Crystal, Case, Method, Remark, Result
C on Ga's site with added H near the interface of Al2O3 on cation-terminated In0.5Ga0.5As(001), "2.9 Å into the In0.5Ga0.5As from interface 1, the upper cation-terminated (001) face of In0.5Ga0.5As against Al2O3", TASK, one site in one model; a metastable level in HSE06; the defect moves or rebonds away from this site; the same calculation in HSE06 missed its lab check, Fermi level position above the In0.5Ga0.5As VBM where the stable charge state changes between +2 and +1 0.49 eV
single Mg atom adsorbed on Ir(100), -, PBEsol, the same calculation in r2SCAN+rVV10 missed its lab check on metal adatoms, "E_ads (vs. isolated atom, negative = bound) -3.652 eV"
amorphous In-Zn oxide (In:Zn = 1:2), "O atom (bonded to 3 In and 1 Zn; 3.29 Å from the defect) at interstitial H (charge +1; as a hydroxyl; nearest metals Zn at 2.5 Å, Zn at 2.6 Å, Zn at 2.6 Å, Zn at 2.7 Å and Zn at 2.9 Å)", HSE06 on r²SCAN geometries, such values missed their lab check; a learned potential made the glass, ¹⁷O QCC (C_Q) 2.10 MHz
the aqueous cleavage of the Ga-O bond of Ga(OH)2(H2O)-OSi(OH)3 (a cluster model of a silicate of Ga) by HF2⁻, "3 further explicit waters, etchant at 1 mol/L, a path on which the metal first binds the new group", ωB97M-V/SMD//B3LYP-D4, "this method missed its lab check; includes the metal's uptake of water; the metal may hold too few waters; forms with a further bridge, which can be much lower, were left out", electronic energy of the reactant complex relative to the isolated reactants -107.2 kJ/mol; electronic energy of TS3 (H transfer) relative to the separated reactants -90.9 kJ/mol